Calculations on a (100)-oriented surface of Mg2Cd3S5 (space group I-4m2, #119) (8.2 Å film) with SOGGA yield an IP of 6.05 eV.

Calculations on a film, in (010) orientation, of Hf2S3 (about 11 Å thick, with Te for the outermost S) with DFT (PBEsol) yield an E_vac − EF of 4.13 eV.

Calculations on a (100)-oriented surface of Fe8Zn (space group I4/mmm, #139) (8.4 Å film) with HSE06 hybrid DFT yield a net spin moment of 2.62 Bohr magnetons per atom.

With r2SCAN meta-GGA, we obtain for Ba4S3O (space group P-43m, #215) an electron effective mass m* of 0.42 m0.